Calculated properties

ωB97M-V/SMD//B3LYP-D4 with no outer waters gives the aqueous conversion of [Ce(NO3)(OH)(H2O)6]²⁺ (distorted capped square antiprismatic, singlet, ligand bound by 2 O) to [Ce(NO3)(OH)(H2O)5]²⁺ (square antiprismatic, singlet, ligand bound by 2 O) (balanced by liquid water; ligand, in any protonation state: nitrate) (remark: not checked against measurements) a standard Gibbs free energy change at 25 °C of 10.7 kJ/mol.
LAK on r2SCAN geometries gives AlSb (space group F-43m) doped with 5.4×10²⁰ cm⁻³ Be occupying 3.12% of the Al sublattice (ordered neutral dopants, r2SCAN+rVV10 lattice parameters of the pristine host, spin-orbit coupling neglected) (remark: not checked against measurements) a penetration of the Fermi level into the valence band of 0.179 eV and an E_CBM − EF of 1.802 eV.
r2SCAN+rVV10 gives the reaction Si-O + NH3 → Si-NH2 + H-O of one molecule with one Si-O bond in amorphous HfSiO4 network (one scissile bond (1.59 Å, chosen for a low TS), attacked Si center bound to 4 O, leaving-group O to 1 Si and 1 Hf at 117° to the scissile bond) (remark: this method missed its lab check on reaction energies; a learned potential made the glass; other bonds change too; the search is unsure in glasses with a metal; the attacked bond doesn't fully break) an energy change on reaction, starting from the free gas and the gas-free glass (negative when favoured) of -0.33 eV.
PW6B95-D3(BJ)//ωB97X-D3(BJ) predicts that the gas-phase abstraction pathway from PtF6 + SiCl3 to PtF5 + SiCl3F (remark: the same calculation in ωB97M-V missed its lab check on transition metals' reaction enthalpies; strong spin-orbit coupling is left out) has a molar reaction enthalpy ΔrH at T = 298 K of -440.4 kJ/mol.
HSE06 hybrid DFT predicts that B on Mg's site in MgO (space group Fm-3m) (net spin 0 μB at charge +1 and 1 μB at charge 0) (remark: such barriers missed their lab check, and real ones can be far lower) has a classical thermal barrier for hole capture from the 1D configuration-coordinate model, starting charge state 0 of 2.37 eV.
ωB97M-V/SMD//B3LYP-D4 predicts that the aqueous cleavage of the Ga-O bond of Ga(OH)2(H2O)-OGa(OH)2(H2O) (a cluster model of Ga2O3) by H2PO4⁻ (3 further explicit waters, etchant at 1 mol/L, a path on which the metal first binds the new group) (remark: this method missed its lab check; includes the metal's uptake of water; the metal may hold too few waters; forms with a further bridge, which can be much lower, were left out) has an electronic energy change from the isolated reactants to the product complex of -116.5 kJ/mol.
r2SCAN+rVV10 predicts that a surface O atom (bonded to 3 Al, and to Al of the adsorbate; 1.2 Å below the adsorbate-free surface's top heavy atom) beside reacted AlMe3 (split into C2H6Al (on Al and O) and CH3 (on Al)) on hydroxylated α-Al2O3(1-102), with 4.1 terminal OH and 4.1 bridging OH per nm² (coverage 0.82 per nm²) (remark: other products may be lower) has a minimum O–Al bond length of 1.93 Å, a d_max(O–Al) of 2.02 Å and an O–Al bond length to the adsorbate of 1.83 Å.
r2SCAN meta-GGA predicts that an additional O atom in a-W64B20N16 (single supercell, highest TS on the easiest percolation path, d(W) = 1.93, 1.98, 2.10 Å) (remark: a learned potential made the glass) has an imaginary vibrational wavenumber of the oxygen atom in a frozen host matrix, lowest of three modes of 233 cm-1, a frozen-host O vibrational frequency ν2 (second of three in ascending order) of 566 cm-1 and an ω_max of the three O vibrational modes in the frozen-host approximation of 669 cm-1.
r2SCAN+rVV10 gives antipolar orthorhombic (Pbca) HfO2 with Gd on 6.25% of the cation sites and compensating vacancies on 1.56% of the O sites (clamped to the polar phase's (001) plane at -2% biaxial strain, in its own lowest orientation, one quasi-random Hf30Gd2O63 cell) (remark: not checked against measurements) a shortest lattice parameter of the pseudocubic cell of 4.936 Å, a bpc (apc ≤ bpc ≤ cpc) of 5.146 Å and a longest pseudocubic lattice constant of 5.254 Å.
HSE06 on r2SCAN+rVV10 geometries gives charge-compensated Nd-doped tetragonal ZrO2 (P42/nmc) with Nd on 6.25% of cation sites and vacancies on 1.56% of O sites (on a (001) polar-phase template at -2% epitaxial strain, in its own energetically favored orientation, one Zr30Nd2O63 quasirandom configuration) (remark: not checked against measurements; 4f levels left out) a computed band-gap energy (counting any defect levels) of 5.55 eV.
r2SCAN meta-GGA gives a pair made of a vacant O site and a Si substitutional on Zn (VO–SiZn) in wurtzite ZnO (space group P63mc) (N↑ − N↓ equivalent to 1 μB at q = +3 and 0 μB at q = +2) (remark: one charge is never the lowest (negative U); the pair isn't bound at some charges) a total mass-weighted distortion ΔQ (+3/+2) of 4.64 amu^½ Å and a largest atom displacement on changing charge state, +3/+2 of 0.31 Å.
r2SCAN+rVV10 gives a 6-atom Co nanocluster on the clean surface of hexagonal La2O3, (0001) orientation (minimum-energy configuration found, non-reacted with the surface) (remark: this method missed its lab check) an Eb/n relative to isolated adatoms (positive = attractive) of 1.41 eV, an adatom detachment energy (one atom, final state an isolated adatom) of 1.87 eV, a cohesive energy per atom of the adsorbed cluster, including its bonding to the surface, vs. free atoms (positive = bound) of 3.18 eV, a fragmentation energy, N → 4 + 2 atoms, both fragments adsorbed of 2.27 eV and a fragmentation energy, N → 3 + 3 atoms, both fragments adsorbed of 1.80 eV.
HSE06 hybrid DFT predicts that a Gd substitutional on Bi (GdBi) in BiSbTe3 (space group P2/m) (ordered alloy) (remark: this method missed its lab check) has a sole stable charge state of 0.00 e.
HSE06 on r2SCAN geometries gives a Ga atom (bonded to 4 O; 3.51 Å from the defect) at interstitial H (charge -1; as a hydroxyl; nearest metals Zn at 2.3 Å, Zn at 2.4 Å, Ga at 2.5 Å, Ga at 2.6 Å and Zn at 2.7 Å) in amorphous In-Ga-Zn oxide (In:Ga:Zn = 2:3:1) (remark: such values missed their lab check; a learned potential made the glass; metals trap two of the electrons, and in HSE06 such forms are almost never as stable as charge +1) a C_Q (e²qQ/h) of ⁷¹Ga of -15.7 MHz.
LAK on r2SCAN geometries predicts that an O atom (bonded to 2 In and 1 Zn; 3.13 Å from the defect) at an O vacancy with one H 4.2 Å away (charge -1; as H on metal; the missing O was bonded to 2 In and 1 Zn; the metals nearest to the vacant site are In at 1.6 Å, In at 1.8 Å, Zn at 2.2 Å, Zn at 2.6 Å and In at 3.4 Å) in amorphous InGaZnO4 of low density (5.24 g/cm³) (remark: such values missed their lab check; a learned potential made the glass; metals trap two of the electrons, and in HSE06 such forms are almost never as stable as charge +1) has a ¹⁷O quadrupole coupling constant (C_Q) of 5.14 MHz.
harmonic transition-state theory on r2SCAN+rVV10//rev-vdW-DF2 gives the dissociation of NbI5* into NbI4* and I* on the Si-terminated NbSi2(10-12) surface precovered with 13.7 Si atoms/nm² (periodic surface cell of 1.53 square nanometres) (remark: the same calculation in rev-vdW-DF2 missed its lab check on clean surfaces' barriers; the layer has a lower arrangement that the search missed; the barrier may be too high, as the path starts above the reactants' lowest state; no saddle was found on the path; may be too fast, as any rise to the separated fragments isn't counted) a log10 of the reactive sticking coefficient at 300 °C of 0.0.
optB88-vdW//rev-vdW-DF2 predicts that Al(CH3)3(ads) → Al(CH3)2(ads) + CH3(ads) on Al3Ta(110) (Al termination, Ta precoverage 17.9 nm⁻²) (periodic surface cell of 1.4 square nanometres) (remark: the same calculation in rev-vdW-DF2 missed its lab check on clean surfaces' barriers; an adsorbed state may be short-lived; it may split as it lands; no saddle, as the path falls straight to the products) has an energy barrier of the proposed pathway from the adsorbed reactant of 0.26 eV.
rev-vdW-DF2 predicts that CH3OH* → CH3O* + H* on Ru(10-15) at a TMM precoverage of 2.2 nm⁻² (1.35 nm² cell, tmm: trimethylenemethane) (remark: this method missed its lab check on clean surfaces' barriers; the layer has a lower arrangement that the search missed; counts from the reactant's rearranged layer; the top may be too high, as its layer is in a higher form than the reactant's; the search may have missed a lower arrangement of the layer) has a ΔETS relative to the clean surface (gas-phase reference for both) of 0.28 eV.
DFT (PBEsol) gives the band of the rock of CH3 bonded to Si (mixed with the rock of CH3 bonded to Mo and Si; the higher in wavenumber of 2 such; one mode per cell) at the reacting site after the step SiMe3(NMe2) → SiMe3* + NMe2* on bare Mo(110) surface (slab model with a cell area of 1.1 nm²) (remark: not checked against measurements; the product may have lower forms) an IR band intensity per simulation cell (electric field along the surface normal) of 0.0 km/mol.
rev-vdW-DF2 predicts that an ordered monolayer of the phosphonic acid C6H2F5O3P (R-PO(OH)2 → RPO3H* + ½ H2, R = pentafluorophenyl) on pristine Pt(111) (remark: not checked against measurements; a small difference, which magnifies errors; at one density or more, includes a rearrangement of the surface) has an incremental reaction energy per added molecule (3.00 → 3.75 nm⁻², negative if exothermic) of -1.8 eV and an incremental reaction energy per added molecule (3.75 → 4.28 nm⁻², negative if exothermic) of -0.6 eV.
rev-vdW-DF2 predicts that the surface reaction N2H4(ads) → NH2NH(ads) + H(ads) on Ir(211) precovered with 1.6 ethylcyclopentadienyl groups per nm² (periodic surface cell of 1.82 square nanometres) has a dTS(N-H), breaking bond of 1.47 Å, an imaginary frequency of the transition state (magnitude, rigid slab) of 1030 cm-1, a transition-state net Bader charge of the adsorbate of 0.02 e and a ZPVE correction to the forward barrier height of -0.22 eV.
PBEsol ΔSCF on r2SCAN+rVV10 geometries gives a C atom (bonded to 3 H and Al; one of 3 alike) of intact adsorbed AlMe3 on AlN(10-10), with one OH on each top Al and one H on each top N (coverage 1.08 per nm²) (remark: not checked against measurements; the surface is metastable, as it has a lower form) a C 1s XPS chemical shift vs. gas-phase Al(CH3)3 (its C bonded to 3 H and Al) of -2.03 eV.
r2SCAN ΔSCF on r2SCAN+rVV10 geometries gives a Cl atom (in Cl3Si; bonded to Si; one of 2 alike) of reacted SiCl4 (split into Cl3Si (on Hf and O) and Cl (on Hf)) on clean monoclinic HfO2(001) slab (surface concentration Γ = 0.95 nm⁻²) (remark: its lab check passed, but had no case like this; the surface is metastable, as it has a lower form; includes a rearrangement of the slab; other products may be lower) a Cl 2p3/2 core ionization energy (relative to the vacuum level of the surface with no adsorbate, calibrated using one experimental peak) of 206.03 eV.
HSE06 hybrid DFT gives a pair made of a H interstitial defect and a vacant N site (H_i–Va_N) in beta-Si3N4 (3-coordinate N site, mean N–Si bond length 1.73 Å, spin-only moments 0 μB (charge +2) and 1 μB (charge +1)) (remark: one charge is never the lowest (negative U); such barriers missed their lab check, and real ones can be far lower) a classical thermal barrier for hole capture from the 1D configuration-coordinate model, starting charge state +1 of 0.11 eV and a non-radiative hole-capture barrier by Marcus theory, starting from charge state +1 of 0.15 eV.